1. alpha-germanium telluride, (11-20) slab, 8.3 Å film: r2SCAN E_vac − E_CBM 4.01 eV [experiment: GeTe (R3m): electron affinity = 4.2 eV (2e+20 carriers per cm³, from Al-Al2O3-GeTe junction, tunnelling)]